Rh(acac)(cod) adsorbed on Rh(211), acac: acetylacetonate, cod: 1,5-cyclooctadiene by rev-vdW-DF2 → minimum Rh-Rh bond length between adsorbate and surface 3.08 angstrom, smallest bond length between C of the adsorbate and Rh of the surface 2.15 angstrom, smallest bond length between O of the adsorbate and Rh of the surface 2.13 angstrom, longest C–C bond in the adsorbed species 1.54 angstrom, longest Rh–O bond in the adsorbed species 2.10 angstrom, longest C–O bond in the adsorbed species 1.37 angstrom